Calculated properties

amorphous In-Ga-O with In:Ga = 1:1, O atom (bonded to 3 In and 1 Ga; 2.85 Å from the defect) at an O vacancy with one H 3.2 Å away (charge -1; as H on metal; the missing O was bonded to 1 In and 2 Ga; the metals nearest to the vacant site are In at 1.7 Å, Ga at 1.7 Å, Ga at 2.2 Å, Ga at 2.6 Å and Ga at 3.5 Å) by r2SCAN (remark: such values missed their lab check; a learned potential made the glass; metals trap two of the electrons, and in HSE06 such forms are almost never as stable as charge +1; includes a lasting rearrangement of the glass) → oxygen-17 quadrupolar coupling C_Q -2.54 MHz, η (EFG) 0.58
amorphous In-Ga-Zn oxide (In:Ga:Zn = 2:1:2), O atom (bonded to 3 In and 1 Ga; 3.33 Å from the defect) at an O vacancy with one H 2.1 Å away (charge -1; as H on metal; the missing O was bonded to 3 In and 1 Zn; the metals nearest to the vacant site are Zn at 1.7 Å, In at 1.7 Å, In at 2.1 Å, In at 2.6 Å and Zn at 3.6 Å) by LAK on r2SCAN geometries (remark: such values missed their lab check; a learned potential made the glass; it may ionize in a larger cell; metals trap two of the electrons, and in HSE06 such forms are almost never as stable as charge +1) → oxygen-17 quadrupolar coupling C_Q -4.44 MHz